Simulation summary

Formula  Case  Method  Remark  ΔEB(O 1s, initial state) with respect to the pristine-film O average [eV]  Initial-state chemical shift of the O 1s XPS binding energy from the same atom's defect-free value [eV]
a-InGaZnO4 (low density, 5.53 g/cc)  O atom (bonded to 1 In and 2 Ga; 3.18 Å from the defect) at an O vacancy (charge 0; the missing O was bonded to 2 In and 1 Ga; nearest metals In at 1.5 Å, Ga at 1.7 Å, In at 2.5 Å, Zn at 3.2 Å and In at 3.5 Å)  DFT-r2SCAN  not checked against measurements; a learned potential made the glass; with the core hole its sign may differ  -0.02  -0.11